Simulation summary

Within LDA, β-tin (I4<sub>1</sub>/amd) (+0.5% [001] uniaxial strain) is found to have a minimum optical phonon frequency ω<sub>min</sub> at the Γ point (imaginary modes negative) of 48.71 cm-1.
Within PET-OMAD-S (machine-learned potential), ordered Mg<sub>0.25</sub>Cd<sub>0.25</sub>Hg<sub>0.5</sub>Se (I-42m) is found to have an average volume per atom of 27.9 Å³ per atom.
Within PET-OMAD-S (machine-learned potential), PbSnSe2 (P4/mmm) (-0.8% biaxial strain in the (001) plane) is found to have a strain-induced change in total energy of 1.492 meV per atom and an average in-plane stress (tensile positive) of -1.117 GPa.
ordered Sr<sub>1.5</sub>Ca<sub>0.5</sub>Si<sub>0.5</sub>Ge<sub>0.5</sub>O<sub>4</sub> (C2) was studied in HSE06, where its maximum zone-centre phonon frequency ω<sub>max</sub> of the modelled cell equals 894.3 cm-1 and its E<sub>mix</sub> (ref. Sr<sub>4</sub>SiGeO<sub>8</sub> and Ca<sub>4</sub>SiGeO<sub>8</sub>, both F222) equals 8.867 meV per atom.
Within MACE-MPA-0 (machine-learned potential), ScCdNi<sub>4</sub> (F-43m) (+1% [001] uniaxial strain) is found to have a minimum optical phonon frequency ω<sub>min</sub> at the Γ point (imaginary modes negative) of 113.3 cm-1.
ordered Na<sub>2</sub>Al<sub>0.5</sub>In<sub>0.5</sub>I<sub>3</sub> (C2/m) was studied in PET-OMat-S (machine-learned potential), where its average volume per atom equals 37.0 Å³ per atom.
HfTi<sub>2</sub>S<sub>6</sub> (P-31m) was studied in HSE06+D3(BJ), where its minimum optical phonon frequency ω<sub>min</sub> at the Γ point (imaginary modes negative) equals 74.94 cm-1.
Within PBEsol+D3(BJ)-ATM, BaSrSn2N4 (I-4) is found to have a shear sound speed (polycrystalline) of 2.095 km/s and a Debye temperature Θ<sub>D</sub> from the average sound velocity of 273.6 K.